Simulation summary

r²SCAN gives monoclinic SrTh₂Zr₆N₉ [C2/m] (face: (1 0 0)) a surface energy of the lowest termination of (100) of 1.12 J/m² and a work function of the lowest termination of (100) of 1.62 eV.
r²SCAN gives cubic KWO₃ [Pm-3m] (face: (1 0 0)) a surface energy of the lowest termination of (100) of 0.44 J/m² and a work function of the lowest termination of (100) of 1.48 eV.